compound, space group, system, method, remark, result
Al3VZr2, "R-3m, rhombohedral", "neutral aluminum vacancy (Vac_Al), supercell of 24 atoms", GGA-PBEsol, -, DOS near EF (about ±0.4 eV) 0.944 states/eV per atom
CoNi2Sn4, "R-3m, rhombohedral", -, LDA, -, DOS near EF (about ±0.4 eV) 0.591 states/eV per atom
Ca2InNi4Sb3, "P-4m2, tetragonal", -, GGA-PBEsol, -, DOS near EF (about ±0.4 eV) 0.553 states/eV per atom
Ba6CaSr5, "C2/m, monoclinic", -, GGA-PBEsol, doubtful: it relaxed to a cell whose proportions differ from the given one's by over 8%, DOS near EF (about ±0.4 eV) 1.475 states/eV per atom
IrLaZn, "P31m, trigonal", "substitutional gallium impurity at the zinc site (Ga_Zn), 1 in every 9 substituted", r²SCAN, -, DOS near EF (about ±0.4 eV) 0.489 states/eV per atom
SnGe11, C222, "Pb substituting for Sn, 1 in 4", r²SCAN, -, DOS near EF (about ±0.4 eV) 0.033 states/eV per atom
HfN6Nb2V3, "P3m1, trigonal", "neutral hafnium-on-vanadium antisite defect (Hf_V) (site 2 of 3), supercell of 48 atoms", r2SCAN+SOC, "doubtful: the average over energy may be far from the value at the Fermi level itself, and can even change the other way", DOS near EF (about ±0.4 eV) 0.348 states/eV per atom
AuCa2Ga4Pd3, "P-4m2, tetragonal", "neutral palladium-on-gallium antisite defect (Pd_Ga) (site 3 of 3), supercell of 30 atoms", GGA-PBEsol, -, DOS near EF (about ±0.4 eV) 0.482 states/eV per atom
CuPd, "R-3m, rhombohedral", "neutral carbon at an interstitial site (C_i), supercell of 32 atoms", r2SCAN+rVV10, -, DOS near EF (about ±0.4 eV) 0.453 states/eV per atom
BaIn9Rh2, "P6/mmm, hexagonal", -, HISS, -, DOS near EF (about ±0.4 eV) 0.186 states/eV per atom
N4Ti2Zr, "Cmcm, orthorhombic", "substitutional gallium impurity at the titanium site (Ga_Ti), 1 in every 12 substituted", GGA-PBEsol, -, DOS near EF (about ±0.4 eV) 0.141 states/eV per atom
Al2Sc9Zr, "P4/mmm, tetragonal", "substitutional germanium impurity at the aluminum site (Ge_Al), 1 in every 4 substituted", EV93, -, DOS near EF (about ±0.4 eV) 1.349 states/eV per atom
AuBa2Pd3Sn4, "P-4m2, tetragonal", "neutral gold-on-palladium antisite defect (Au_Pd) (4-fold site), supercell of 30 atoms", HSE, -, DOS near EF (about ±0.4 eV) 0.424 states/eV per atom
AuSbSn, "P213, cubic", "substitutional selenium impurity at the antimony site (Se_Sb), 1 in every 8 substituted", r²SCAN, -, DOS near EF (about ±0.4 eV) 0.346 states/eV per atom
Ni2PuSi2, "I4/mmm, tetragonal", -, r²SCAN, -, DOS near EF (about ±0.4 eV) 1.026 states/eV per atom; DOS spin polarization near EF -0.22 %; largest on-site spin moment 4.780 Bohr magnetons
HfCrSi, Pnma, -, r²SCAN, -, DOS near EF (about ±0.4 eV) 0.565 states/eV per atom
YHfCu10, Pmmm, "neutral Cu vacancy (site 1 of 5), 24-atom cell", r²SCAN, -, DOS near EF (about ±0.4 eV) 0.539 states/eV per atom
Ga6Mn5, "Immm, orthorhombic", -, HSE, -, DOS near EF (about ±0.4 eV) 0.326 states/eV per atom; DOS spin polarization near EF -31.36 %; largest on-site spin moment 3.851 Bohr magnetons
HfO8RuW2, "Cmm2, orthorhombic", "substitutional chlorine impurity at the oxygen site (Cl_O) (site 1 of 4), 1 in every 16 substituted", LDA, -, DOS near EF (about ±0.4 eV) 0.388 states/eV per atom
CoNi3Rh12, "P4/mmm, tetragonal", -, OFR2, -, DOS near EF (about ±0.4 eV) 1.370 states/eV per atom; DOS spin polarization near EF -7.96 %; largest on-site spin moment 1.934 Bohr magnetons
Co4Ir2Ta3V, "Amm2, orthorhombic", -, r²SCAN, -, DOS near EF (about ±0.4 eV) 0.828 states/eV per atom; Ta2IrCo2–V2IrCo2 mixing energy (P4/mbm endmembers as reference) 14.06 meV per atom
RuTa15, "Pm-3m, cubic", -, SG4, -, DOS near EF (about ±0.4 eV) 1.183 states/eV per atom
GaRu3Ti2, "P4/mmm, tetragonal", "neutral gallium vacancy (V_Ga), supercell of 24 atoms", HSE, -, DOS near EF (about ±0.4 eV) 0.397 states/eV per atom
Mo9Pt2Ag, P2/m, "neutral Pt vacancy, 24-atom cell", r2SCAN+D3(BJ), -, DOS near EF (about ±0.4 eV) 0.763 states/eV per atom
In6GaSb7, C2/m, -, BEEF-vdW, -, DOS near EF (about ±0.4 eV) 0.595 states/eV per atom
HfZrTiTe6, P3m1, -, SOGGA11, -, DOS near EF (about ±0.4 eV) 0.383 states/eV per atom
Au3BaGe, "P4/nmm, tetragonal", -, HSE, -, DOS near EF (about ±0.4 eV) 0.343 states/eV per atom
RuV2, "I4/mmm, tetragonal", -, LDA, -, DOS near EF (about ±0.4 eV) 0.837 states/eV per atom
AgCo6Cu4Ni, "Cm, monoclinic", -, r2SCAN+rVV10, -, DOS near EF (about ±0.4 eV) 0.739 states/eV per atom; DOS spin polarization near EF -62.50 %; largest on-site spin moment 1.999 Bohr magnetons
Ag5Al7Sr, "Cm, monoclinic", -, HSE, -, DOS near EF (about ±0.4 eV) 0.218 states/eV per atom
Al2NiO4, "I41/amd, tetragonal", "substitutional gold impurity at the nickel site (Au_Ni), 1 in every 4 substituted", r²SCAN, -, DOS near EF (about ±0.4 eV) 0.335 states/eV per atom; DOS spin polarization near EF -85.53 %; M_tot per cell 7 Bohr magnetons; largest on-site spin moment 1.782 Bohr magnetons
Hf3N7Ti4, "R-3m, rhombohedral", -, GGA-PBEsol, -, DOS near EF (about ±0.4 eV) 0.359 states/eV per atom